H2O on Si(111) whose top Si atoms each carry one Cl, non-dissociative adsorption, θ = 0.87 nm⁻²
functional: r2SCAN+rVV10
smallest interatomic distance between non-bonded adsorbate H and surface Cl atoms: 2.71 angstrom
largest change in O–H bond distance upon adsorption: 0.002 angstrom